Relaxed structures from a DFT study of the aqueous cleavage of the Si-C bond of Si(OH)2-CH2 in the ring Si(OH)2CH2(SiH2CH2) (a cluster model of SiC or SiCO) by acid hydrolysis with H3O⁺; 3 further explicit waters

They can include metastable forms and fragments. Learned potentials proposed many of the starting structures.

The reactants' complex (2 C, 17 H, 6 O and 2 Si atoms, charge +1, singlet), relaxed in B3LYP-D4 in a continuum of water:
27
pbc="F F F"
O -0.043 -1.499 -0.805
Si -0.722 0.023 -0.945
O -0.468 0.733 0.518
C -2.524 0.118 -1.427
Si -2.015 1.457 -2.683
C -0.174 1.05 -2.412
O 0.832 -2.306 1.534
O -0.803 -0.796 2.802
O 2.069 1.484 1.136
O 3.02 -1.036 1.706
H -0.07 -2.113 -1.556
H 0.449 1.05 0.732
H -2.872 -0.796 -1.938
H -3.25 0.388 -0.646
H -2.509 1.241 -4.066
H -2.373 2.828 -2.24
H 0.227 0.433 -3.235
H 0.518 1.884 -2.224
H 0.166 -1.796 2.13
H 2.115 2.116 1.872
H 0.526 -2.101 0.595
H -1.698 -1.15 2.922
H -0.865 -0.156 2.054
H 2.532 1.919 0.401
H 2.762 -0.095 1.547
H 3.424 -1.054 2.588
H 1.748 -1.825 1.642

The products' complex (2 C, 17 H, 6 O and 2 Si atoms, charge +1, singlet), relaxed in B3LYP-D4 in a continuum of water:
27
pbc="F F F"
O -1.463 -1.382 -0.795
Si -1.457 -1.148 0.842
O -2.713 -1.912 1.57
C 0.093 -1.713 1.65
Si 1.683 -0.793 1.243
C 2.013 -0.72 -0.594
O -1.671 0.5 0.905
O -0.739 2.194 -0.865
O -0.879 0.492 -2.739
O 1.698 2.841 -0.349
H -1.885 0.907 1.759
H -1.636 0.628 -3.331
H 0.24 -2.777 1.388
H -0.055 -1.679 2.744
H 2.809 -1.471 1.942
H 1.6 0.591 1.792
H 2.992 -0.257 -0.797
H 2.012 -1.733 -1.03
H 0.232 2.448 -0.656
H -1.08 1.609 -0.119
H -1.306 -2.278 -1.131
H -0.763 1.583 -1.702
H 1.24 -0.126 -1.105
H -3.615 -1.761 1.245
H -1.132 -0.257 -2.149
H 1.796 3.795 -0.195
H 1.987 2.421 0.479

The products' complex (2 C, 17 H, 6 O and 2 Si atoms, charge +1, singlet), relaxed in B3LYP-D4 in a continuum of water:
27
pbc="F F F"
O 1.218 1.081 -0.211
Si -0.078 0.547 0.601
O 0.24 -0.095 2.055
C -1.425 1.78 0.63
Si -1.758 2.781 -0.934
C -2.037 1.687 -2.422
O 2.093 -2.052 1.891
O -0.664 -0.856 -0.278
O -0.005 -3.158 0.337
O 3.355 -0.511 -0.05
H 2.059 0.539 -0.191
H 0.949 -0.785 2.138
H -2.355 1.26 0.92
H -1.197 2.496 1.44
H -0.61 3.696 -1.173
H -2.958 3.626 -0.688
H -2.86 0.978 -2.234
H -2.298 2.289 -3.307
H 1.509 -2.697 1.442
H 2.489 -2.519 2.644
H -0.716 -3.636 0.797
H -0.861 -0.807 -1.232
H -1.131 1.107 -2.663
H 0.21 -3.691 -0.449
H 3.074 -1.117 0.673
H -0.398 -1.87 -0.019
H 4.154 -0.072 0.281

An intermediate (2 C, 17 H, 6 O and 2 Si atoms, charge +1, singlet), relaxed in B3LYP-D4 in a continuum of water:
27
pbc="F F F"
O 1.203 0.06 1.197
Si 0.839 0.905 -0.077
O -0.642 1.114 -0.56
C 2.179 1.608 -1.058
Si 2.93 0.45 -2.373
C 1.61 -0.171 -3.532
O -0.408 -1.097 2.688
O -1.954 -2.463 0.837
O -2.277 0.89 3.166
O -2.673 0.19 0.517
H -0.932 -1.687 2.096
H -1.936 1.782 3.34
H 1.792 2.5 -1.579
H 2.99 1.911 -0.373
H 3.593 -0.673 -1.662
H 3.963 1.241 -3.086
H 1.093 0.672 -4.018
H 2.052 -0.806 -4.316
H -2.603 -3.13 1.112
H -1.05 -0.406 2.977
H 0.51 -0.438 1.844
H -1.472 -2.863 0.095
H 0.859 -0.77 -2.991
H -2.98 0.752 3.822
H -2.641 0.495 1.455
H -1.521 0.716 -0.094
H -2.524 -0.784 0.572
